monoclinic Al1 Br6 Mn1 [C2/m] by r²SCAN+U+rVV10 shifted to the HSE06 gap -> b-axis refractive index at 589 nm 1.62, refractive index along a* (λ = 589 nm) 1.90, index of refraction for c-polarized light (589 nm) 2.22
christelite (Cu₂Zn₃(SO₄)₂(OH)₆·4H₂O) by r²SCAN shifted to the HSE06 gap -> principal index of refraction at λ = 589 nm with vibration direction 15° from c 1.58, refractive index n along b* at 589 nm 1.60, refractive index for 589 nm light polarised at an angle of 16° to the a-axis 1.61
tetragonal perovskite barium titanium oxide by r²SCAN shifted to the HSE06 gap -> refractive index perpendicular to the c axis at 589 nm 2.34, index of refraction for c-polarized light (589 nm) 2.26; vs experiment: refractive index 2.39 (point group 4mm, single crystal, in the basal plane), refractive index 2.365 (tetragonal, at 546 nm, along c, 298 K)
monoclinic Cl8 Np1 Sn2 [C2/m] by r²SCAN+rVV10 shifted to the HSE06 gap -> b-axis refractive index at 589 nm 2.08, principal index of refraction at λ = 589 nm with vibration direction 42° from c 2.09, refractive index for 589 nm light polarised at an angle of 24° to the a-axis 2.17
triclinic Cl8 K1 Np1 Sn2 [P1̄] by r²SCAN+rVV10 shifted to the HSE06 gap -> refractive index for 589 nm light polarised at an angle of 26° to the a-axis 1.86, principal refractive index at 589 nm (48° from b) 1.90, principal index of refraction at λ = 589 nm with vibration direction 39° from c 1.92
rhombohedral Ag4 Mn3 O8 [R32] by r²SCAN+U shifted to the HSE06 gap -> refractive index perpendicular to the c axis at 589 nm 2.96, index of refraction for c-polarized light (589 nm) 2.95
monoclinic F1 K1 Se2 Zr1 [P2₁/m] by r²SCAN+rVV10 shifted to the HSE06 gap -> index of refraction at 589 nm approximately perpendicular to the bc-plane 2.19, principal index of refraction at λ = 589 nm with vibration direction 3° from c 2.65, b-axis refractive index at 589 nm 3.65
trigonal Cl6 Cs1 K1 Pu1 [P3̄1c] by r²SCAN+rVV10 shifted to the HSE06 gap -> refractive index perpendicular to the c axis at 589 nm 1.66, index of refraction for c-polarized light (589 nm) 1.63
orthorhombic bismuth trioxide [Fdd2] by r²SCAN shifted to the HSE06 gap -> RI at 589 nm (along a) 2.57, b-axis refractive index at 589 nm 2.67, index of refraction for c-polarized light (589 nm) 2.45; vs experiment: Bi2O3 (cubic): refractive index 2.42 (at 589 nm); Bi2O3 (monoclinic, P21/c): refractive index 2.45 (at 589 nm, only one index listed)
trigonal Ca1 F6 Ni1 Sr1 [P3̄1c] by r²SCAN+U shifted to the HSE06 gap -> refractive index perpendicular to the c axis at 589 nm 1.46, index of refraction for c-polarized light (589 nm) 1.44
triclinic Fe1 In2 Se3 Te1 [P1] by r²SCAN+rVV10 shifted to the HSE06 gap -> principal index of refraction at λ = 589 nm with vibration direction 48° from c 2.85, principal refractive index at 589 nm (13° from b) 2.95, refractive index for 589 nm light polarised at an angle of 13° to the a-axis 3.02
K2MnF6 [P63mc] by r²SCAN+U shifted to the HSE06 gap -> refractive index perpendicular to the c axis at 589 nm 1.56, index of refraction for c-polarized light (589 nm) 1.55
monoclinic Br1 Ce2 S5 Sb1 [P2₁/c] by r²SCAN shifted to the HSE06 gap -> b-axis refractive index at 589 nm 2.44, principal index of refraction at λ = 589 nm with vibration direction 7° from c 2.48, index of refraction at 589 nm approximately perpendicular to the bc-plane 2.62
alpha-zirconium chloronitride [Pmmn] by r²SCAN+rVV10 shifted to the HSE06 gap -> RI at 589 nm (along a) 2.46, b-axis refractive index at 589 nm 2.43, index of refraction for c-polarized light (589 nm) 2.11
rhombohedral Br6 Li2 Sb1 Tl1 [R3̄] by r²SCAN shifted to the HSE06 gap + spin-orbit coupling -> refractive index perpendicular to the c axis at 589 nm 2.28, index of refraction for c-polarized light (589 nm) 2.32
monoclinic O2 Sc1 Se1 Tm1 [P2₁/m] by r²SCAN shifted to the HSE06 gap -> index of refraction at 589 nm approximately perpendicular to the bc-plane 2.31, b-axis refractive index at 589 nm 2.35, principal index of refraction at λ = 589 nm with vibration direction 3° from c 2.49
trigonal Cl6 Cr1 Li1 Sn1 [P3̄1c] by r²SCAN+U shifted to the HSE06 gap -> refractive index perpendicular to the c axis at 589 nm 2.21, index of refraction for c-polarized light (589 nm) 2.25
tetragonal ordered LaOBr₀.₂₅Cl₀.₇₅ [P4mm] by r²SCAN shifted to the HSE06 gap -> refractive index perpendicular to the c axis at 589 nm 2.02, index of refraction for c-polarized light (589 nm) 1.99
triclinic NaAt·2H₂O [P1̄] by r²SCAN shifted to the HSE06 gap + spin-orbit coupling -> principal refractive index at 589 nm (14° from b) 1.77, refractive index for 589 nm light polarised at an angle of 12° to the a-axis 1.80, n (λ = 589 nm, E nearly ⊥ ab) 1.82
monoclinic Bi2 Cs2 In2 O1 [C2/m] by r²SCAN+rVV10 shifted to the HSE06 gap -> refractive index along a* (λ = 589 nm) 2.97, index of refraction for c-polarized light (589 nm) 3.68, b-axis refractive index at 589 nm 4.75
monoclinic Ca1 F8 Y2 [Cm] by r²SCAN shifted to the HSE06 gap -> principal index of refraction at λ = 589 nm with vibration direction 28° from c 1.51, refractive index for 589 nm light polarised at an angle of 13° to the a-axis 1.53, b-axis refractive index at 589 nm 1.55
Na3Ag3W2O6F6 [R-3] by r²SCAN shifted to the HSE06 gap -> refractive index perpendicular to the c axis at 589 nm 1.95, index of refraction for c-polarized light (589 nm) 1.78
C3H9Cl2N5 [P-1] by r²SCAN+rVV10 shifted to the HSE06 gap -> principal index of refraction at λ = 589 nm with vibration direction 34° from c 1.57, principal refractive index at 589 nm (9° from b) 1.76, refractive index for 589 nm light polarised at an angle of 38° to the a-axis 1.86
triclinic Na₂MnU₂(C₂O₄)₆·4H₂O [P1̄] by r²SCAN+U shifted to the HSE06 gap -> principal refractive index at 589 nm (28° from b) 1.66, refractive index for 589 nm light polarised at an angle of 47° to the a-axis 1.68, principal index of refraction at λ = 589 nm with vibration direction 25° from c 1.74